- intermetallic Cu₁₂Zn₃Ga [P4/mmm]: r²SCAN volume 12 Å³/atom
- nickel carbide Ni₃C [P6₃22]: r²SCAN volume 10 Å³/atom
- SiTe [R-3m]: r2SCAN+rVV10 volume 26 Å³/atom
- copper gallium selenide Cu₃Ga₄Se₈ [P-4]: r²SCAN volume 23 Å³/atom